Calculated properties

[r2SCAN] C40 TaGe2, (0001) surface plane, 4.5 Å film (remark: doubtful: it includes the strain energy of another functional's geometry): surface energy per unit area = 1.69 J/m^2
[LDA] Fe2Si (space group P-3m1, #164), (10-10) surface plane, 13.6 Å film: work function = 4.72 eV
[rSCAN] Cu2In2HfSnO8 (space group Imm2) (remark: doubtful: it includes the strain energy of another functional's geometry): energy relative to the composition-weighted average of CuInSnO4 and CuInHfO4 in their Imma forms = 56.69 meV atom⁻¹
[r2SCAN] GeSc2Se2Te2 (space group Imm2, #44), (100) surface plane, 8.6 Å film: valence band maximum below the vacuum level = 4.73 eV